When Mg2HgSe2Te [Cm] is calculated with WC, the cell volume per atom is 29.1 Å^3/atom.
We ran r2SCAN meta-GGA on Tl4MnSnF12 [R-3m] ((0001)-plane biaxial strain: +0.5%) and found that its cell volume per atom is 17.4 Å^3/atom.
We ran SevenNet-l3i5 (machine-learned potential) on Mn3Fe3PtCo [P4mm] and found that its cell volume per atom is 11.8 Å^3/atom.
We ran PET-OMat-S (machine-learned potential) on Ta2Au [C2/m] and found that its cell volume per atom is 18.0 Å^3/atom.
We ran DFT (PBEsol) on Cr2W5 [C2/m] ((010)-plane biaxial strain: -2.4%) and found that its cell volume per atom is 14.1 Å^3/atom.
We ran PET-MAD-S 1.6 (machine-learned potential) on Ga2Al3P5 [R3m] (under uniaxial strain of +2.4% in the [11-20] direction) and found that its cell volume per atom is 20.7 Å^3/atom.
When KNiO6I [P312] (+1.2% uniaxial strain along [0001]) is calculated with DFT (PBEsol), the cell volume per atom is 14.5 Å^3/atom.
We ran PET-MAD-S 1.6 (machine-learned potential) on In2Al3NP4 [R3m] and found that its cell volume per atom is 20.3 Å^3/atom.